Simulation summary

With r²SCAN, we obtain for the (110) surface of MnRu5Al4 (P4/mmm) (6.3 Å film) (remark: doubtful: it includes the strain energy of another functional's geometry) a surface energy γ of 2.45 J m⁻².

With LDA, we obtain for a (001) slab of ZnIrCa₄ (C2/c) (5.5-Å-thick slab) a surface energy γ of 0.74 J m⁻².

With TPSS, we obtain for the (001) surface of SrTeO4 (P2/c) (10.6 Å film) (remark: doubtful: it includes the strain energy of another functional's geometry) a surface energy γ of 0.58 J m⁻².

With PBEsol, we obtain for a (010) slab of Hg₂Cd₃Se₂Te₃ (Cm) (6.7-Å-thick slab) a surface energy γ of 0.25 J m⁻².